First-principles data

La4AgSnO (space group Cmcm)
functional: r2SCAN
main component V_zz of the EFG tensor at Ag: 12.3 ×10²¹ V/m²
Ag-site field-gradient asymmetry parameter: 0.08
main component V_zz of the EFG tensor at Sn: -7.28 ×10²¹ V/m²
Sn-site field-gradient asymmetry parameter: 0.43
main component V_zz of the EFG tensor at O: 3.93 ×10²¹ V/m²
O-site field-gradient asymmetry parameter: 0.02